reaction H2O + SiF(OH)(OSiH3)2 → SiH3(OH) + SiF(OH)2(OSiH3) in aqueous solution, in pure water, 1 M undissociated molecules, continuum solvation only by ωB97M-V/SMD//B3LYP-D4 (remark: checked against only a few measurements) → ΔG_rxn at 25 °C 4.1 kJ mol⁻¹, ΔE_rxn (electronic) 18.5 kJ mol⁻¹
amorphous In-Ga-Zn-O (In:Ga:Zn = 4:1:1), O atom (bonded to 3 In; 3.18 Å from the defect) at an O vacancy (charge +2; the missing O was bonded to 3 In and 1 Zn; nearest metals Zn at 2.1 Å, In at 2.4 Å, In at 2.7 Å, In at 2.8 Å and Ga at 3.2 Å) by r2SCAN (remark: such values missed their lab check; a learned potential made the glass; includes a lasting rearrangement of the glass) → ¹⁷O NMR quadrupolar coupling parameter C_Q 5.96 MHz, quadrupolar asymmetry 0.62